{"compound": "Y4CuBi", "space_group": "P21/m", "method": "r²SCAN", "net magnetization [μB per atom]": 0.28}
{"compound": "Sr2CrRuO6", "space_group": "C2/m", "method": "r²SCAN+U", "3d-projected electron count per Cr site in the occupied bands": 4.1, "barycentre of the filled part of the Cr 3d band referenced to the valence band edge E_v [eV]": -2.83, "4d-projected electron count per Ru site in the occupied bands": 5.6, "barycentre of the filled part of the Ru 4d band referenced to the valence band edge E_v [eV]": -4.57, "2p-projected electron count per O site in the occupied bands": 5.1, "barycentre of the filled part of the O 2p band referenced to the valence band edge E_v [eV]": -3.26}
{"compound": "LaMg2Au2Sn2", "space_group": "R-3m", "method": "r²SCAN", "interband contribution to ε_2 at 0.5 eV": 16, "interband contribution to ε_2 at 0.75 eV": 13, "interband contribution to ε_2 at 1 eV": 11, "interband contribution to ε_2 at 1.25 eV": 14, "interband contribution to ε_2 at 1.5 eV": 18, "interband contribution to ε_2 at 2 eV": 22}
{"compound": "CaGa2MoO6", "space_group": "C2/c", "method": "HSE", "computed VBM–CBM gap [eV]": 1.93}
{"compound": "BaMg2ZnIn", "space_group": "I4mm", "method": "r²SCAN", "mean Bader atomic volume of barium [Å3]": 30.3, "mean Bader atomic volume of magnesium [Å3]": 11.3, "mean Bader atomic volume of zinc [Å3]": 39.4, "mean Bader atomic volume of indium [Å3]": 47.7}
{"compound": "LaYCu2Ga2", "space_group": "P-3m1", "method": "r²SCAN", "real relative permittivity (n² − k²) at 633 nm": -5.0, "absorptive part ε_2 of the complex permittivity for 633 nm light": 12}
{"compound": "AgAuSe2", "space_group": "C2/m", "method": "r²SCAN", "Fermi-level DOS including spin-orbit effects [per eV per atom]": 0.13}
{"compound": "MgIn6WO12", "space_group": "P-1", "method": "r²SCAN+U shifted to the HSE06 gap", "RI at 589 nm (42° from the c axis)": 2.15, "n (λ = 589 nm, E at 29° to b)": 2.24, "refractive index at 589 nm in a direction 25° from the a axis": 2.26}